First-principles data

At the PBEsol level, CoAg [P3m1] shows a M_orb for the most magnetic atomic species of 0.101 Bohr magnetons. At the r2SCAN level, CaCoSb2 [P4/nmm, No. 129] (remark: doubtful) shows a M_orb for the most magnetic atomic species of 0.048 Bohr magnetons. At the LDA level, Fe2Co5Ni [I4/mmm, No. 139] shows a M_orb for the most magnetic atomic species of 0.050 Bohr magnetons, a ν_VRH of 0.283, an aggregate compressional wave velocity V_P of 6.287 km s⁻¹, a shear sound speed (polycrystalline) of 3.459 km s⁻¹ and a θ_D from the mean sound velocity of 530.2 K. At the LDA level, MnSe2 [P-3m1] shows a M_orb for the most magnetic atomic species of 0.020 Bohr magnetons. At the WC level, TiCrIrZn [F-43m, No. 216] shows a M_orb for the most magnetic atomic species of 0.046 Bohr magnetons. At the LDA level, PdNi2 [P-3m1] (+1.5% biaxial strain in the (0001) plane) shows a M_orb for the most magnetic atomic species of 0.071 Bohr magnetons. According to r2SCAN, Ru2CoPt4Cu [P4/mmm, No. 123] ((001) biaxial strain, ε = -1%) (remark: doubtful) has a M_orb for the most magnetic atomic species of 0.077 Bohr magnetons, a strain-induced change in total energy of 2.515 meV per atom and a mean biaxial stress (tension positive) of -2.795 GPa. According to r2SCAN, MgNi5 [Cmmm, No. 65] (remark: doubtful) has a M_orb for the most magnetic atomic species of 0.043 Bohr magnetons. According to PBEsol, Rh3Co [Pm-3m] (+0.75% uniaxial strain along [110]) has a M_orb for the most magnetic atomic species of 0.086 Bohr magnetons, a strain-induced change in total energy of 0.745 meV per atom and a uniaxial tensile stress (negative in compression) of 2.786 GPa. At the rVV10 level, Mn6GaGe [P4/mmm, No. 123] (remark: not the ground state) shows a M_orb for the most magnetic atomic species of 0.021 Bohr magnetons, a ν_VRH of 0.345, an aggregate compressional wave velocity V_P of 5.608 km s⁻¹, a shear sound speed (polycrystalline) of 2.726 km s⁻¹ and a θ_D from the mean sound velocity of 395.7 K. According to LDA, Cr2FeGaN [P4/mmm, No. 123] has a M_orb for the most magnetic atomic species of 0.062 Bohr magnetons, a ν_VRH of 0.285, an aggregate compressional wave velocity V_P of 7.641 km s⁻¹, a shear sound speed (polycrystalline) of 4.189 km s⁻¹ and a θ_D from the mean sound velocity of 639.7 K. At the r2SCAN level, LaMnNP [P4/nmm, No. 129] ((001) in-plane biaxial strain of +3%, no out-of-plane cell relaxation) (remark: doubtful) shows a M_orb for the most magnetic atomic species of 0.010 Bohr magnetons, a strain-induced change in total energy of 29.47 meV per atom and a mean biaxial stress (tension positive) of 9.697 GPa. At the rVV10 level, TaMnNi6 [P4/mmm, No. 123] shows a M_orb for the most magnetic atomic species of 0.024 Bohr magnetons, a ν_VRH of 0.293, an aggregate compressional wave velocity V_P of 5.629 km s⁻¹, a shear sound speed (polycrystalline) of 3.044 km s⁻¹ and a θ_D from the mean sound velocity of 440.9 K. According to r2SCAN, CrTiNbN3 [I4mm] (remark: not the ground state; doubtful) has a M_orb for the most magnetic atomic species of -0.022 Bohr magnetons. According to LDA, MnRhNiAl [Pmmm, No. 47] (cell parameters taken from MnRhNiGa) has a M_orb for the most magnetic atomic species of 0.019 Bohr magnetons. At the r2SCAN level, Hf5Mn4Fe [P4/mmm] (remark: doubtful) shows a M_orb for the most magnetic atomic species of -0.077 Bohr magnetons.